Sn2GePb [P3m1, trigonal], (11-20)-oriented surface, d_slab = 9.0 Å by DFT-LDA (remark: doubtful: it includes the strain energy of another functional's geometry) -> γ_surf 0.47 J/m²